## amorphous InGaZnO4 (cooled at 270 K/ps), 96 O atoms, defect-free, quenched sample 8
r2SCAN meta-GGA results
remark: not checked against measurements; a learned potential made the glass
standard deviation over atoms of the initial-state O 1s shift: 0.38 eV
lowest initial-state O 1s binding-energy shift (relative to their mean): -0.75 eV
highest initial-state O 1s binding-energy shift (relative to their mean): 0.92 eV